Relaxed structures from a DFT study of the aqueous cleavage of the Si-O bond of Si(CH2NH2)(OH)2-OSiH3 (a cluster model of a low-k film or a silane's monolayer) by F⁻; 3 further explicit waters

They can include metastable forms and fragments. Learned potentials proposed many of the starting structures.

A reactant or product on its own (1 C, 9 H, 1 N, 3 O and 2 Si atoms, singlet), relaxed in B3LYP-D4 in a continuum of water:
16
pbc="F F F"
N -1.059 0.632 -1.532
C 0.267 1.079 -1.071
Si 1.018 -0.174 0.078
O 1.185 -1.661 -0.619
O 2.465 0.431 0.565
O 0.057 -0.453 1.368
Si -1.498 -0.588 1.896
H -1.496 1.349 -2.113
H -0.977 -0.198 -2.12
H 0.977 1.313 -1.89
H 0.149 2.013 -0.495
H 1.74 -1.738 -1.41
H 3.045 -0.106 1.126
H -2.243 -1.572 1.075
H -2.178 0.728 1.84
H -1.448 -1.055 3.302

A reactant or product on its own (1 C, 1 F, 6 H, 1 N, 2 O and 1 Si atoms, singlet), relaxed in B3LYP-D4 in a continuum of water:
12
pbc="F F F"
N -1.32 1.252 0.059
C -0.349 0.573 -0.813
Si 0.661 -0.676 0.107
O 1.476 0.063 1.309
O -0.16 -1.929 0.764
F 1.723 -1.301 -0.949
H -0.84 1.817 0.761
H -1.889 1.902 -0.487
H 0.338 1.258 -1.35
H -0.894 0.019 -1.598
H 1.92 -0.45 2.002
H -0.667 -2.528 0.194
